thermal ALD of TiSi2 on Si-terminated C54-TiSi2(111) from Ti(CH3)2Cp2, then SiH4, then H2, doses: 10 Pa for 2 s then 100 Pa for 10 s then 100 Pa for 10 s, with 5 s purges by a mean-field microkinetic model on optB88-vdW//rev-vdW-DF2 (worse than guessing on published processes) (remark: this model missed its lab check; the model has no sink for the precursor's carbon, so any that stays limits growth; saturation is unsure, as dense layers rebuild the surface; no growth of TiSi2, with solid SiC favoured; that may be false, as this functional puts deposition too far uphill) → net Si deposition per ALD cycle at 400 °C 0.037 atoms/nm², net Ti deposition per ALD cycle at 400 °C 0.018 atoms/nm²